DFT results

We ran r2SCAN+rVV10 on single bismuth adatom on suspended monolayer MoS₂ (1H polytype) without defects (at its adsorption site) and found that its QTAIM charge of Bi is 0.16 e, its Hirshfeld spin population of Bi, N↑ − N↓ is 2.56 Bohr magnetons, its M_tot is 3 Bohr magnetons and its shortest Bi–S distance d_min is 3.47 angstrom.